First-principles data

| Crystal | Theory | Shortest interatomic distance across the interface [Å] | Interface dipole potential [eV] |
|---|---|---|---|
| film of TiN(100) on hexagonal Si3N4(10-10) | r2SCAN+rVV10 | 1.76 | -2.77 |